Cu2 Ga1 Pt1 (space group P2_1/m, #11) / r²SCAN / 4p orbital population per Ga atom (occupied states): 2.4 / occupied Ga 4p band centre relative to EF: -4.65 eV